{"formula": "W2HfSnS8", "sg": "Pmm2", "xc": "PET-OMat-S (machine-learned potential)", "remark": "doubtful: it includes the strain energy of another functional's geometry", "excess enthalpy over a mechanical mixture of Pmma WSnS4 and Pmma WHfS4 [meV/atom]": 0.304}